- wet-etch step in which aqueous F⁻ breaks the Si-Ge bond of the SiGe cluster model SiH(OH)2-GeH3, 1 M etchant, 3 more waters treated explicitly, associative channel: DLPNO-CCSD(T)/CBS//B3LYP-D4 plus ωB97M-V/SMD solvation (remark: this method missed its lab check; the change with temperature is unreliable; ωB97M-V's barriers for Ge and SiGe are far above those from measured etch rates) log10 of the Eyring rate per bond in s⁻¹ (80 °C, 1 mol/L of etchant) 4.2
- the aqueous oxidation of the Si-Si bond of SiH-Si under the dimer of a nine-atom cage cut from Si(100) and capped with H (a cluster model of silicon) by H2O2, 3 further explicit waters, etchant at 1 mol/L, multistep oxidation: PBE0-D3(BJ)/SMD//B3LYP-D4 (remark: this method missed its lab check; the change with temperature is unreliable) log10 of the Eyring rate per bond in s⁻¹ (80 °C, 1 mol/L of etchant) -5.6
- reaction of HCl with GaCl2(H2O)–SbH2 (model compound for GaSb) that cleaves the Ga–Sb linkage in aqueous solution, pathway with the new ligand coordinating to the metal first, 3 additional explicit waters, preformed etchant complex at 1 mol/L: r2SCAN-D4/SMD//B3LYP-D4 (remark: this method missed its lab check; the change with temperature is unreliable; the metal has fewer neighbors than in many solids, so may react far more easily than its film; the metal may hold too few waters; ωB97M-V's barriers on metals are below measured ones) log10 of the Eyring rate per bond in s⁻¹ (80 °C, 1 mol/L of preassociated etchant) 2.8
- the aqueous cleavage of the Si-H bond of SiH(SiH3)2-H (a cluster model of silicon) by water (helped by H3PO4), 3 further explicit waters, etchant at 1 mol/L, direct path with no adduct: r2SCAN-D4/SMD//B3LYP-D4 (remark: this method missed its lab check; the change with temperature is unreliable) log10 of the Eyring rate per bond in s⁻¹ (80 °C, 1 mol/L of etchant) -5.7, log10 of the Eyring rate per bond in s⁻¹ (160 °C, 1 mol/L of etchant) -4.1